First-principles data

crystal; symmetry; system; functional; remark; result
6R-TaS2; R3m; Pb substituting for Ta (site 2 of 2), 1 in 8; DFT-LDA; doubtful: it includes the strain energy of another functional's geometry; energy of substitution 5.4 eV
Ti2Mo2SSe7; P3m1; -; GFN1-xTB (tight binding); doubtful: it relaxed to a cell whose proportions differ from the given one's by over 8%; electronic density of states near the Fermi level (within about 0.4 eV) 0.627 states/eV per atom
Ca5Cu2In; Fmmm; neutral In antisite on the Ca site (In(Ca)) (14-fold site), 32-atom simulation cell; HSE12s; -; electronic density of states near the Fermi level (within about 0.4 eV) 0.550 states/eV per atom
PtAg2(10-11); P-3m1; 11.4 Å thin film; MGGAC; -; E_vac − E_F 4.5 eV
ScAg5; P4/mmm; -; r2SCAN meta-GGA; -; "unit cell dimension a 3.458 angstrom; unit-cell edge length c 9.092 angstrom"
Ti4C2SSe; P-6m2; -; BEEF-vdW; -; theoretical E_gap 0.0 eV
Pd6NiAl2(010); Fmmm; 10.3 Å thin film; PET-OMat-S (machine-learned potential); -; surface formation energy 1.3 J/m2
LuSeH; P-6m2; -; DFT (PBEsol); -; bulk modulus B_0 95 GPa
HfZrMoIr(110); F-43m; 6.9 Å thin film; PBEsol+DMFT; -; "largest paramagnetic-state d-shell local moment at long times 0.540 μB; largest unscreened (instantaneous) d-shell local moment 1.874 μB; quasi-particle mass in units of the bare band mass 1.202"
Sc3In2Se6; C2/m; (010) surface, 17.3 Å film; r2SCAN meta-GGA; -; E_vac − E_F 5.1 eV
Pd2Ni3GeSi3(010); Amm2; 16.1 Å thin film; HSE06 hybrid DFT; -; E_vac − E_F 4.8 eV
Y2Cu3Zn4Al; P-4m2; neutral Al interstitial, 40-atom cell; r2SCAN meta-GGA; -; electronic density of states near the Fermi level (within about 0.4 eV) 0.475 states/eV per atom
La2Ir3PdAl4; P-4m2; neutral Al antisite on the Pd site (Al(Pd)), relative to the pure elements, supercell of 40 atoms; DFT (PBEsol); -; defect formation energy 1.3 eV
orthorhombic LaTiO3; -; -; vdW-DF-cx; doubtful; electronic density of states near the Fermi level (within about 0.4 eV) 0.501 states/eV per atom
Mn2PtCu; F222; -; r2SCAN+rVV10; not the ground state; net magnetization 2.1 μB per atom
TaNi5; Cmmm; -; PET-OMat-S (machine-learned potential); -; "G_Hill 90.61 GPa; polycrystalline Young's modulus (Hill) 237.0 GPa; Poisson's ratio (Hill) 0.308; aggregate compressional wave velocity V_P 5.418 km s⁻¹; polycrystalline transverse sound velocity 2.853 km s⁻¹; elastic Debye temperature θ_D 417.2 K"
V8Au; I4/mmm; -; rev-vdW-DF2; -; electronic density of states near the Fermi level (within about 0.2 eV) 1.014 states/eV per atom
Ag3Al(100); C2/m; 4.0 Å thin film; r2SCAN meta-GGA; doubtful: the cells may differ in a second way, such as a distortion that only some of them made, so their differences needn't come from the stated change; surface formation energy 1.0 J/m2
SnSiO3; R-3; neutral interstitial Li (Li(i)), relative to the pure elements, supercell of 30 atoms; OFR2; doubtful: it includes the strain energy of another functional's geometry; defect formation energy 0.4 eV
BaZn2O3; Immm; -; rigid-ion Morse (force field); doubtful: it relaxed to a cell whose proportions differ from the given one's by over 8%; cell volume per atom 13 Å³/atom
SrAu4In; F-43m; -; WC; -; "589 nm reflectivity 67.81 %; n(589 nm) 1.800; optical extinction coefficient at a wavelength of 589 nm 3.811; n(193 nm) 1.189; optical extinction coefficient at a wavelength of 193 nm 1.479"
CuSnSbSe3; P21/m; (110) surface, 10.7 Å film; SevenNet-l3i5 (machine-learned potential); -; surface formation energy 0.1 J/m2
V3Ni5; Pbam; Nb incorporated on the vanadium sublattice (Nb(V)) (next to 8 Ni and 4 V), 1/12 substitution; r2SCAN+rVV10; -; electronic density of states near the Fermi level (within about 0.4 eV) 0.965 states/eV per atom
SnSb2Te4; R-3m; -; HSE12s; -; "theoretical max. energy gap near E_F 0.492 eV; theoretical energy separation between the highest filled and lowest empty states 0.492 eV"